First-principles data

trigonal HgCd2S2Se (space group P3m1), Bi atom occupying a Se lattice site, 1 in 4 | WC (remark: doubtful: the moment doesn't fit the electron count, so bands are partly filled on this k-mesh) | net spin magnetic moment per cell: 0.667 Bohr magnetons | largest atomic spin magnetic moment: 0.317 Bohr magnetons